Computed values

DFT (r2SCAN) run on monoclinic lanthanum tin oxide La2SnO(010) surface (#14) finished: surface formation energy = 0.73 J/m²